crystal  symmetry  system  method  remark  result
CH₂C(C)CHCHC* → CHCHC* + CH₂CC* on the Sc/Si-terminated ScSi(010) surface (lattice parameters c < a < b)  -  -  r²SCAN+rVV10//rev-vdW-DF2  not checked against measurements  reaction energy (each species adsorbed separately) 0.36 eV
Si(110) covered with hydrogen except at the reacting site  -  band of the Si-H stretch of SiH bonded to Ge and two Si (one mode per cell) at the reacting site before the step Si2H6(g) → Si2H5* + H* (at two bonded surface atoms (bare Ge and bare Ge)), 1.3 nm² surface cell  rev-vdW-DF2  not checked against measurements  infrared intensity (per cell, field normal to the surface) 10 km/mol
two-atom system of uncharged Na and Br in free space  -  lowest-lying state found, rV(r)/(Z_1Z_2) in atomic units  scalar-relativistic r²SCAN  not checked against measurements  screening function (1.1 Å apart) 0.00867; screening function (1.2 Å apart) 0.00651; screening function (1.3 Å apart) 0.00486; screening function (1.4 Å apart) 0.00352; screening function (1.5 Å apart) 0.00238; screening function (1.6 Å apart) 0.00143
amorphous mixed oxide of indium, gallium and zinc in the atomic proportions 2:1:1  -  O atom (bonded to 2 In and 1 Ga; 2.68 Å from the defect) at an O vacancy (charge 0; the missing O was bonded to 1 In, 1 Ga and 2 Zn; nearest metals In at 1.5 Å, Ga at 1.8 Å, Zn at 1.8 Å, Zn at 2.8 Å and Ga at 3.7 Å)  r2SCAN  not checked against measurements; a learned potential made the glass; with the core hole its sign may differ  initial-state O 1s binding-energy shift (relative to its element's mean in the defect-free film) -0.39 eV; initial-state O 1s binding-energy shift (relative to the same atom without the defect) 0.03 eV
clean Ru(0001)  -  tricarbonyl(trimethylenemethane)ruthenium adsorbed on a full inhibitor layer of ethanethiol (bound by EtSH → C2H5S* + ½ H2; 6.3 per nm²), surface cell area 1.57 nm², p = 10 Pa  transition-state theory on r²SCAN+rVV10  not checked against measurements; with estimated vibrations  log10 of the equilibrium fractional coverage by the intact molecule, ignoring reactions (250 °C) -10.3
surface reaction SiH₂Cl_ads → SiH₂_ads + Cl_ads on NiSi(010) terminated by both Ni and Si atoms (axis convention b < a < c)  -  -  harmonic transition-state theory on optB88-vdW//rev-vdW-DF2  the same calculation in rev-vdW-DF2 missed its lab check on barriers  log10 of the forward rate constant in s⁻¹ (200 °C) 11.7; log10 of the forward rate constant in s⁻¹ (300 °C) 11.8; log10 of the forward rate constant in s⁻¹ (400 °C) 11.8; log10 of the backward rate constant in s⁻¹ (300 °C, per site at unit coverages) 6.2
amorphous SiO₂ with 4.1 OH/nm²  -  reaction O-H* + SiMe2(nBu)(NMe2) → O-SiMe2(nBu)* + HNMe2 (SiMe2(nBu)(NMe2) = butyl(dimethylamino)dimethylsilane), surface cell area 1.45 nm²  ωB97M-V//r²SCAN+rVV10  not checked against measurements; one patch of a glass that a learned potential made; the gaseous product is hardly bound there; the slab has a lower form  reaction energy (from the separated reactants to the adsorbed products) -1.32 eV
two-atom system of uncharged Ca and I in free space  -  lowest electronic state found, relative to the separated-atom limit  scalar-relativistic PBE0  not checked against measurements  interaction energy (0.6 Å apart) 1043.9 eV; interaction energy (0.7 Å apart) 624.7 eV; interaction energy (0.8 Å apart) 400.9 eV; interaction energy (0.9 Å apart) 269.4 eV; interaction energy (1 Å apart) 185.9 eV; interaction energy (1.1 Å apart) 128.8 eV
acid ionization [VO(OH)₃](aq) ⇌ H⁺(aq) + [VO₂(OH)₂]⁻(aq)  -  -  ωB97M-V/SMD//B3LYP-D4 with 12 explicit outer waters  this method missed its lab check; the method's mean absolute error on like measurements is 1.6 log units  pKa at 25 °C 2.2; standard Gibbs energy of reaction at 25 °C 12.5 kJ/mol
amorphous HfO₂ with 6.7 OH/nm²  -  reaction C3H7Cl2OSi* + H2O → C3H8Cl2OSi + OH* at a full inhibitor layer of trichloro(propyl)silane (bound by Si(nPr)Cl3 + H* → SiC3H7Cl2* + HCl; 2.5 per nm²), surface cell area 1.19 nm²  r²SCAN+rVV10  one patch of a glass that a learned potential made  H-O distance at the transition state (a bond that the reaction forms) 1.24 Å; O-Hf distance at the transition state (a bond that the reaction forms) 2.19 Å; O-H distance at the transition state (a bond that the reaction breaks) 1.14 Å; Cl-Hf distance at the transition state (a bond that the reaction breaks) 3.07 Å; O-Hf distance at the transition state (a bond that the reaction breaks) 3.09 Å; lower bound on the transition state's imaginary frequency 82 cm-1
O vacancy near the interface of orthorhombic Hf₀.₅Zr₀.₅O₂(100) on amorphous SiO₂  -  2.1 Å into the amorphous SiO2 from interface 2, at a site bonded to 2 Si, Fermi level at the VBM of orthorhombic Hf0.5Zr0.5O2, against O2 molecules  HISS  one site in one model; not checked against measurements  formation energy (charge +1) 4.50 eV; formation energy (charge 0) 5.64 eV
C interstitial within a freestanding 1T-SnS₂ monolayer  -  -  r²SCAN+rVV10  depends on the cell's size; the same atoms are lower as another defect; not checked against measurements  formation energy when neutral (from graphite) 3.86 eV
amorphous ternary oxide containing indium and zinc in a mole ratio of 1 to 1  -  In atom (bonded to 6 O; 3.73 Å from the defect) at an O vacancy holding one H (charge -1; as H on metal; the missing O was bonded to 2 In and 1 Zn; nearest metals In at 1.6 Å, In at 1.8 Å, Zn at 2.3 Å, In at 3.2 Å and In at 3.3 Å)  LAK on r²SCAN geometries  such values missed their lab check, which had only other elements; a learned potential made the glass; the structure isn't a minimum in HSE06; it may ionize in a larger cell; metals trap two of the electrons, and in HSE06 such forms are almost never as stable as charge +1  quadrupole coupling C_Q of ¹¹⁵In 236 MHz
InGaZnO₄  P2/m  vacancy–N defect pair (V_O–N_O), row-ordered Ga/Zn, charge state +1, Cs symmetry  PBEsol at r²SCAN's lattice  -  mean distance from N to 2 Ga neighbours (for the defect's N) 1.879 Å
reaction Ir(EtCp)(chd)* + O* → Ir(cyclo[CH2CHCHCHCHCH])(EtCp)* + OH* on Ir(111) precovered with 7.4 O per nm²  -  1.61 nm² cell, chd: 1,3-cyclohexadiene  r²SCAN+rVV10//rev-vdW-DF2  the same calculation in rev-vdW-DF2 missed its lab check on clean surfaces' barriers; includes a transfer of charge that depends on the cell, and is probably overstated; an adsorbed state may be short-lived; the barrier may be too high, as the path starts above the reactants' lowest state  activation barrier from the separately adsorbed reactants 1.06 eV
substitutional O on one Si site 0.5 Å below the Si-terminated (112) surface of tetragonal MoSi₂  -  O does not stay on-site when relaxed  rev-vdW-DF2  this method missed its lab check on pure metals  substitution energy (O taken from gaseous H2O minus H2, Si returned to solid Si) 0.31 eV; segregation energy (from the like site 4.4 Å deep, negative if this site is favored) -3.10 eV
2H-MoTe₂ (P63/mmc) doped on the Mo site to Ta/(Ta + Mo) = 12.5% (1.6×10²¹ cm⁻³)  -  layered bulk, neutral dopants in a periodic supercell, undoped r2SCAN+rVV10 lattice parameters, without SOC  TASK on r²SCAN+rVV10 geometries  not checked against measurements  number of free holes per dopant 1
amorphous Al2O3  -  reaction Al-O + CH3OH → Al-OCH3 + H-O of one molecule with one Al-O bond, at one 1.81 Å bond picked as typical, with the attacked Al bonded to 4 O, and the leaving O to 4 Al at angles of 105°, 106° and 109° to the bond  transition-state theory on r²SCAN+rVV10  not checked against measurements; a learned potential made the glass; other bonds change too; may be several orders of magnitude too high; the search is unsure in glasses with a metal; includes a lasting rearrangement of the glass; a higher saddle may lie on the way; no tunnelling or back reaction  log10 of the rate per bond in s⁻¹ (in equilibrium with the gas at 1 bar, 25 °C) -84.3
gas-phase reaction MoBr5 + SiH4 → MoHBr4 + SiH3Br  -  -  transition-state theory on PBE0-D3(BJ)  not checked against measurements  log10 of the rate per molecule in s⁻¹ under 100 Pa of the co-reactant (200 °C) -2.5; log10 of the rate per molecule in s⁻¹ under 100 Pa of the co-reactant (300 °C) -1.6; log10 of the rate per molecule in s⁻¹ under 100 Pa of the co-reactant (400 °C) -1.1
single Sr atom on freestanding monolayer h-BN with a tetravacancy (one B and its three nearest neighbours missing)  -  TS for passing through the sheet  r²SCAN+rVV10  -  distance from the sheet's mid-plane 0.00 Å; Bader charge of Sr 1.32 e; Hirshfeld moment of Sr 0.34 μB; net spin moment 2 μB; shortest Sr-B distance 2.45 Å; shortest Sr-N distance 2.63 Å
aqueous cleavage of the Si-O bond of Si(CH3)3-OSiH3 (a cluster model of a low-k organosilicate) by HO2⁻ (keeping its O-O bond)  -  3 additional explicit water molecules, 1 M etchant, associative mechanism  ωB97M-V/C-PCM//B3LYP-D4  this method missed its lab check; the change with temperature is unreliable  log10 of the Eyring rate per bond in s⁻¹ (80 °C, 1 mol/L of etchant) 2.3
Cu substituting for Si at the Σ5 (310)[001] symmetric tilt grain boundary in fluorite CoSi₂  -  one impurity atom per 0.89 nm²  RPBE  not checked against measurements; the host has moments that may be an artifact; the fracture surfaces are metastable  Rice-Wang change in the work of separation per solute atom (negative if embrittling) (solute at its most stable site on either fracture surface) -0.37 eV
amorphous SiBCN containing 8 atomic percent hydrogen (modeled as Si₂₈B₂₄N₅₄C₈H₁₀)  -  reaction Si-C + H2O → Si-OH + H-C of one molecule with one Si-C bond, attack at Si with 2 N and 2 C nearest neighbors, breaking a typical 2.01 Å bond to C, which has 4 Si neighbors and bond angles of 91°, 115° and 117° with that bond  PBE0-D3(BJ) on r²SCAN+rVV10 geometries  not checked against measurements; the glass is a bond-switching model; this glass's gap and easiest reactions may be those of defects  energy of the molecule beside the bond before it reacts (relative to the free gas and the empty glass) 3.73 eV
polar orthorhombic (Pca21) ZrO2 with Y on 6.25% of the cation sites and compensating vacancies on 1.56% of the O sites, with the dopants filling adjacent cation planes in turn, normal to the polar phase's c axis  -  stress-free, Zr30Y2O63 cell, uniform polarization reversal through the tetragonal structure  LDA  not checked against measurements  switching barrier 18.3 meV per formula unit; energy of the reversed state relative to the start, with the dopants left in place 8.3 meV per formula unit